gaseous BeCl2, name: beryllium dichloride; binary-encounter-Bethe (BEB) theory on G0W0 levels//ωB97X-D3(BJ) (remark: not checked against measurements); kiz (Maxwellian, Te = 2 eV) 1.1e-16 m³/s; kiz (Maxwellian, Te = 3 eV) 1.3e-15 m³/s; kiz (Maxwellian, Te = 5 eV) 1e-14 m³/s; kiz (Maxwellian, Te = 10 eV) 5.7e-14 m³/s
gaseous SnCp2, name: bis(cyclopentadienyl)tin; binary-encounter-Bethe (BEB) theory on Hartree-Fock orbitals with an ωB97M-V threshold (remark: this method missed its lab check); maximum of the total ionization cross section σ_ion(E) for electron collisions 26.4 Å²
HCl-mediated Ga–N bond scission in the GaN model cluster Ga(OH)F(H2O)-NHGa(OH)2(H2O) in water, via initial addition of the incoming ligand to the metal, 1 M etchant as a preformed complex, 3 added explicit waters; ωB97M-V/SMD//B3LYP-D4 (remark: this method missed its lab check; the metal has fewer neighbors than in many solids, so may react far more easily than its film; the metal may hold too few waters; ωB97M-V's barriers on metals are below measured ones; forms with a further bridge, which can be much lower, were left out); gas-phase electronic term ΔE‡_gas of the Gibbs energy of activation at 25 °C 49.8 kJ/mol; continuum solvation contribution to the Gibbs energy of activation at 25 °C 12.3 kJ/mol; ZPE correction to the activation free energy at 25 °C -7.4 kJ/mol; thermal enthalpy part of the Gibbs energy barrier at 25 °C -1.0 kJ/mol; entropic component of the activation free energy (−TΔS, 25 °C) 1.5 kJ/mol
NH-precovered Mo(110) (10.7 NH per nm²) with adsorbed MoO2F2, 1.12 nm² of surface per periodic cell; RPBE//rev-vdW-DF2 (remark: the same calculation in rev-vdW-DF2 missed its lab check on clean surfaces; the layer rearranges into a higher form than its reference, and a lower one may exist); ΔE_ads (negative for stable adsorption) -0.81 eV
Al-substituted Pbca ZrO2 (antipolar orthorhombic), Al/(all cations) = 12.5%, compensating O vacancy site fraction = 3.12%, epitaxially strained to the (111) plane of the polar phase at +2% biaxial strain, in its own lowest-energy orientation, single Zr28Al4O62 SQS; r²SCAN+rVV10 (remark: the antipolar phase is strongly distorted); crystal volume per cation-sublattice site 33.52 Å^3; average in-plane stress (positive = tensile, negative = compressive) 3.1 GPa
HfZrO4 (Pc), La on Zr's site next to W on Hf's site, polar orthorhombic phase, Hf and Zr in alternate (001) planes, charge -2, spin 3/2, about C1 symmetry, nucleus: La with 8 O at 2.21 to 2.83 Å, part of the defect, 3.65 Å from the atom with the most spin; DFT-HSE06 (remark: hardly checked against measurements for such a metal; the isotropic part lacks core polarization); lanthanum-139 principal hyperfine constant closest to zero -0.06 MHz; lanthanum-139 principal hyperfine constant A2 (second largest in magnitude) -0.16 MHz; principal ¹³⁹La hyperfine coupling of largest magnitude -0.84 MHz
Mo3Al (Pm-3n), Pd on Mo's site; DFT-r2SCAN (remark: not checked against measurements); solution energy of Pd relative to bulk Pd and bulk Mo 0.94 eV
Mn-substituted SiGe (F-43m, 3.12% Mn occupancy on the Ge site, 7.3×10²⁰ cm⁻³), chemically ordered alloy, periodic neutral impurities, r2SCAN lattice of the undoped host, spin-orbit coupling neglected; LAK on r²SCAN geometries (remark: not checked against measurements; its carriers are neither clearly free nor bound); energy separation of the L valley from the lowest conduction band minimum in the undoped crystal 0.451 eV; change in L-valley energy upon doping, measured from the conduction band edge 0.060 eV